| Compound | System | Theory | net magnetic moment μ [μB/atom] |
|---|---|---|---|
| tetrataenite (NiFe) | (101) face, slab thickness = 12.1 Å | DFT-PBEsol | 1.6 |